formula & case & functional & remark & result \\
\hline
hydroxylated wurtzite ZnO(0001), with 5.6 bridging OH per nm² & C atom (in C9H21O3Ti; bonded to H, O and 2 C; C-O 1.41 Å, C-C 1.52 Å; one of 2 alike) of the adsorbed product of the step O-H* + Ti(OiPr)4 → O-Ti(OiPr)3* + iPrOH, coverage 0.92 per nm² & HSE06 ΔSCF on r2SCAN+rVV10 geometries & its lab check passed, but had no case like this; the slab has an unscreened polarization field; the slab's own field lowers the top's lines by roughly 0.2 eV against the substrate's; the product may have lower forms & C 1s binding energy (referenced to the vacuum level of the adsorbate-free surface, calibrated to one measured line) 289.07 eV \\
bare Ge(100) in the p(2×2) buckled-dimer reconstruction & C atom (bonded to 3 H and Al, and to Ge of the surface) of intact adsorbed AlMe3, coverage 0.78 per nm² & r2SCAN ΔSCF on r2SCAN+rVV10 geometries & its lab check passed, but had no case like this; at best metastable, as a reacted form is lower & C 1s binding energy (referenced to the vacuum level of the adsorbate-free surface, calibrated to one measured line) 289.32 eV \\
bare W(110) & C atom (bonded to H, 2 C and Ru; one of 4 alike) of intact adsorbed RuCp2, coverage 0.88 per nm² & PBEsol ΔSCF on r2SCAN+rVV10 geometries & its lab check passed, but had no case like this; partly dissociated, with a bond stretched by over 18% & binding energy of the C 1s photoemission line (zero at the Fermi level, calibrated using one measured line) 284.57 eV \\
bare m-HfO$_2$($\bar{1}$11) surface & C atom (in C2H6N; bonded to 3 H and N; one of 2 alike) of the adsorbed product of the step ZrCp(NMe2)3 → Zr(C5H5)(NMe2)2* + NMe2*, coverage 0.76 per nm² & r2SCAN ΔSCF on r2SCAN+rVV10 geometries & its lab check passed, but had no case like this; the product may have lower forms & C 1s binding energy (referenced to the vacuum level of the adsorbate-free surface, calibrated to one measured line) 290.30 eV \\
pristine copper (111) substrate & C atom (bonded to 2 H, N and C; one of 2 alike) of intact adsorbed SiH3(NEt2), coverage 1.14 per nm² & r2SCAN ΔSCF on r2SCAN+rVV10 geometries & its lab check passed, but had no case like this & binding energy of the C 1s photoemission line (zero at the Fermi level, calibrated using one measured line) 285.69 eV \\
α-cristobalite SiO$_2$(101) surface with 2.4 OSi(CH3)3 and 2.4 OH groups per nm² & C atom (in C5H5F3O2; bonded to 3 F and C) of reacted trifluoroacetylacetone (enol) (turned into C6H8F3O2 (with CH3 from the slab, on Si)), coverage 0.61 per nm² & r2SCAN ΔSCF on r2SCAN+rVV10 geometries & its lab check passed, but had no case like this; one of several forms of this termination; other products may be lower & C 1s binding energy (referenced to the vacuum level of the adsorbate-free surface, calibrated to one measured line) 296.68 eV \\
clean (0001) surface of β-Si$_3$N$_4$ & C atom (in C5H5; bonded to H and 2 C, and to Si of the surface) of reacted MgCp2 (split into C5H5Mg (on N and Si) and C5H5 (on Si)), coverage 0.67 per nm² & HSE06 ΔSCF on r2SCAN+rVV10 geometries & its lab check passed, but had no case like this; the surface is metastable, as it has a lower form; other products may be lower & C 1s binding energy (referenced to the vacuum level of the adsorbate-free surface, calibrated to one measured line) 289.56 eV \\
Ru(0001), with a quarter layer of O in hcp hollows (2×2) & C atom (bonded to 2 H, N and C; C-N 1.46 Å, C-C 1.53 Å; one of 5 alike) of intact adsorbed Hf(NEt2)4, coverage 0.57 per nm² & PBEsol ΔSCF on r2SCAN+rVV10 geometries & its lab check passed, but had no case like this; a charge-transfer final state, so the main line may lie higher & binding energy of the C 1s photoemission line (zero at the Fermi level, calibrated using one measured line) 285.47 eV \\
pristine iridium (111) substrate & C atom (in C7H9; bonded to H and 2 C, and to Ir of the surface; C-C 1.44 to 1.48 Å, C-surface Ir 2.19 Å; one of 3 alike) of the adsorbed product of the step Ru(EtCp)2 → Ru(EtCp)* + EtCp*, coverage 0.98 per nm² & RPBE ΔSCF on r2SCAN+rVV10 geometries & its lab check passed, but had no case like this; the product may have lower forms & binding energy of the C 1s photoemission line (zero at the Fermi level, calibrated using one measured line) 284.24 eV \\
Si(111), with one H on each top Si atom & C atom (in C2H2F3O2; bonded to 3 F and C) of reacted CF3COOH (turned into C2H2F3O2 (with H from the slab, on Si)), coverage 0.87 per nm² & PBEsol ΔSCF on r2SCAN+rVV10 geometries & other products may be lower & C 1s binding energy (referenced to the vacuum level of the adsorbate-free surface, calibrated to one measured line) 296.83 eV \\
bare (111) surface of cubic bixbyite In$_2$O$_3$ & C atom (bonded to 2 O and C, and to O of the surface) of intact adsorbed acetic acid, coverage 0.56 per nm² & r2SCAN ΔSCF on r2SCAN+rVV10 geometries & at best metastable, as a reacted form is lower & C 1s binding energy (referenced to the vacuum level of the adsorbate-free surface, calibrated to one measured line) 293.22 eV \\
bare Pd(111) & C atom (in C5O5W; bonded to O and W, and to Pd of the surface; one of 3 alike) of reacted W(CO)6 (split into C5O5W (on Pd) and CO (on Pd)), coverage 0.95 per nm² & PBEsol ΔSCF on r2SCAN+rVV10 geometries & its lab check passed, but had no case like this; other products may be lower & binding energy of the C 1s photoemission line (zero at the Fermi level, calibrated using one measured line) 285.55 eV \\
bare, unpassivated (101) surface of the anatase polymorph of TiO$_2$ & C atom (bonded to 3 H and S) of intact adsorbed MeSH, coverage 0.86 per nm² & PBEsol ΔSCF on r2SCAN+rVV10 geometries & its lab check passed, but had no case like this & C 1s binding energy (referenced to the vacuum level of the adsorbate-free surface, calibrated to one measured line) 291.01 eV \\
bare Mo(110) & C atom (bonded to O and 2 C, and to Mo of the surface; C-O 1.42 Å, C-C 1.47 to 1.51 Å, C-surface Mo 2.36 Å; one of 2 alike) of intact adsorbed Ru(acac)3, coverage 0.65 per nm² & PBEsol ΔSCF on r2SCAN+rVV10 geometries & its lab check passed, but had no case like this; partly dissociated, with a bond stretched by over 18%; at best metastable, as a reacted form is lower & binding energy of the C 1s photoemission line (zero at the Fermi level, calibrated using one measured line) 285.62 eV \\
AlN(0001) with 75% F coverage relative to the top-layer Al sites & C atom (bonded to 3 H and C; C-C 1.48 Å) of intact adsorbed acetylacetone (enol), coverage 1.00 per nm² & r2SCAN ΔSCF on r2SCAN+rVV10 geometries & its lab check passed, but had no case like this; the slab has an unscreened polarization field; the slab's own field lowers the top's lines by roughly 0.55 eV against the substrate's; a bond of the surface opens & C 1s binding energy (referenced to the vacuum level of the adsorbate-free surface, calibrated to one measured line) 291.27 eV \\
hydroxyl-covered (0001) face of alpha-Al$_2$O$_3$ bearing 15.3 bridged OH groups per square nanometre & C atom (in C4H13AlN; bonded to 3 H and C) of the adsorbed product of the step O-H* + AlH3(NEtMe2) → O-AlH2(NEtMe2)* + H2, coverage 0.73 per nm² & HSE06 ΔSCF on r2SCAN+rVV10 geometries & its lab check passed, but had no case like this; the product may have lower forms & C 1s binding energy (referenced to the vacuum level of the adsorbate-free surface, calibrated to one measured line) 289.48 eV \\